Crystal  Space group  Case  Method  Remark  Result
Co1 Ni9 Pt2  P4/mmm, tetragonal  +1.6% [100] uniaxial strain  SevenNet-0 (machine-learned potential)  -  volume 11.7 Å³ per atom
FeGeAl  I4mm  -  r2SCAN+SOC  -  computed band gap 0.00 eV
C$_3$H$_{12}$AlN  R3m, rhombohedral  at p = 1 GPa  r2SCAN+D3(BJ)  -  computed smallest direct gap 6.018 eV
N1 Nb1 O2 Sr1  P4/mmm, tetragonal  -  DFT-HSE06  doubtful: it includes the strain energy of another functional's geometry  formation energy -2.35 eV per atom
Co2 Fe1 Pt5  Cmmm, orthorhombic  -  HISS  -  computed band gap 0.00 eV
Al2 Mo2 Ti1  P4/mbm, tetragonal  -  MS-B86bl  -  computed band gap 0.00 eV
Co4 Ir1 Ti1  F-43m, cubic  +2.4% [001] uniaxial strain  DFT-PBEsol  -  computed band gap 0.00 eV
Lu2 S7 Zr2  Fd-3m, cubic  -  vdW-DF2  -  computed band gap 0.47 eV
Sn3Te4  R-3m  -  r2SCAN+rVV10  -  density of states within about 0.2 eV of the Fermi level 0.194 states/eV per atom
In4Al2N5As  P3m1  -  vdW-DF3-opt2  -  formation energy -0.37 eV per atom
BaZrPI  R3m  -  MACE-MPA-0 (machine-learned potential)  -  lowest optical phonon at the zone centre (negative if imaginary) 58.45 cm⁻¹
Co1 Ir1 Ti4  P4/mmm, tetragonal  [100]–[001] shear strain: +3.6%  DFT-PBEsol  -  net magnetic moment 0.03 μB per atom
W5AlN6  P3m1  -  rVV10  -  density of states within about 0.4 eV of the Fermi level 0.565 states/eV per atom
Au2 Cr1 Pd9  I4/mmm, tetragonal  -  MACE-MPA-0 (machine-learned potential)  -  formation energy -0.06 eV per atom
Al2 Cu3 La1  P6/mmm, hexagonal  -  PET-MAD-S 1.6 (machine-learned potential)  without LO-TO splitting  highest zone-center phonon frequency 317 cm⁻¹
Mo1 O8 V3  P2/m, monoclinic  -  PET-OMat-S (machine-learned potential)  doubtful: it relaxed to a cell whose proportions differ from the given one's by over 8%  volume 10.7 Å³ per atom
Al2 Ba1 O6 Sn1  P4/mmm, tetragonal  -  SevenNet-l3i5 (machine-learned potential)  -  volume 11.2 Å³ per atom
Hg7 Pt1  Fm-3m, cubic  -  vdW-DF-cx  doubtful: it includes the strain energy of another functional's geometry  formation energy 0.14 eV per atom
Kr  P63/mmc  -  SevenNet-0+D3(BJ) (machine-learned potential)  -  lowest optical phonon at the zone centre (negative if imaginary) 28.99 cm⁻¹
SrCa2Ga4  Immm  -  DFT (LDA)  -  computed band gap 0.00 eV
Al2 O9 Sc3 Ti1  P-3m1, trigonal  -  DFT-PBEsol  doubtful: the cells may be in different spin or electronic states, so their differences needn't come from the stated change  density of states within about 0.4 eV of the Fermi level 0.407 states/eV per atom
Ba2AuAg3Ge4  P-4m2  at 3 GPa  rev-vdW-DF2  -  density of states within about 0.2 eV of the Fermi level 0.487 states/eV per atom
Au1 Ba4 Pt2 Zn1  P-6m2, hexagonal  -  DFT-HSE06  -  volume 39.9 Å³ per atom
Ag1 Zn1 Zr1  P-62m, hexagonal  -  DFT-PBEsol  -  density of states within about 0.2 eV of the Fermi level 0.813 states/eV per atom; shear modulus (Hill average) 31.44 GPa; Young's modulus (Hill average) 86.77 GPa; elastic constant C11 150.8 GPa; elastic constant C12 102.1 GPa; elastic constant C13 105.2 GPa
Ti4GaSiC2  P-6m2  -  DFT-PBEsol  -  volume 13.0 Å³ per atom
Ge3 Pt4 V1  I4/mmm, tetragonal  using the VRu$_4$Ge$_3$ cell parameters  DFT-PBEsol  -  density of states within about 0.2 eV of the Fermi level 0.673 states/eV per atom; spin polarisation near the Fermi level 48.49 %; largest spin moment on one atom 1.487 μB; magnetocrystalline anisotropy per volume (positive for an easy axis) 0.392 MJ/m³; orbital moment of the most magnetic element 0.040 μB
Eu1 Ge1 Li2 S4  I-42m, tetragonal  (100) plane strained biaxially by +1.5%  DFT-HSE06  -  largest spin moment on one atom 6.717 μB
C₆H₁₈AlCl₃N₂  Pnma, No. 62  +2% uniaxial strain along [100], other dimensions held  HSE06+D3  -  computed smallest direct gap 7.377 eV; energy relative to the unstrained cell -0.183 meV/atom; uniaxial stress, positive in tension 0.194 GPa
Ge1 In2 O6 Zn1  R3, rhombohedral  -2.4% [0001] uniaxial strain  DFT-HSE06  -  mean transverse strain 0.416 %
Ag3 Cu1 O12 V4  Immm, orthorhombic  (001) plane strained biaxially by +3%  DFT-PBEsol  -  energy relative to the unstrained cell 22.43 meV/atom; mean in-plane stress, positive in tension 12.01 GPa
C$_4$HN$_5$  P2$_1$/c, monoclinic  -  HSE06+D3(BJ)  -  computed smallest direct gap 5.168 eV
Fe1 La1 O6 Ru2  R3, rhombohedral  -  LDA+U  doubtful  net magnetic moment 0.32 μB per atom